{"formula": "elementary step MoO2Br2* → MoO2Br* + Br* on B-covered Mo(110) with 23.2 preadsorbed B atoms per nm²", "case": "1.12 nm² cell", "xc": "harmonic transition-state theory on optB88-vdW//rev-vdW-DF2", "remark": "the same calculation in rev-vdW-DF2 missed its lab check on clean surfaces' barriers; may be too fast, as any rise to the separated fragments isn't counted", "log10 of the forward rate constant in s⁻¹ at 200 °C": 9.1, "log10 of the forward rate constant in s⁻¹ at 300 °C": 9.7, "log10 of the forward rate constant in s⁻¹ at 400 °C": 10.1, "log10 of the reactive sticking coefficient at 300 °C": -1.9}
{"formula": "reaction Ru(acac)3* + H* → Ru(acac)2* + Hacac* on Ru(10-11)", "case": "Hacac: acetylacetone (enol), acac: acetylacetonate", "xc": "harmonic transition-state theory on optB88-vdW//rev-vdW-DF2", "remark": "the same calculation in rev-vdW-DF2 missed its lab check on barriers; close to its periodic image, so may depend on the cell's size; the saddle is only one stage's, and another may be higher; the barrier may be far too high, as the path may not begin at the reactant's lowest pose; DFT didn't follow the whole path", "common logarithm of the rate constant of the forward reaction in s⁻¹ per site, at 200 °C and unit coverages": -4.7, "common logarithm of the rate constant of the forward reaction in s⁻¹ per site, at 300 °C and unit coverages": -1.4, "common logarithm of the rate constant of the forward reaction in s⁻¹ per site, at 400 °C and unit coverages": 0.8, "log10 of the backward rate constant in site⁻¹ s⁻¹ at 300 °C and unit coverages": 0.7}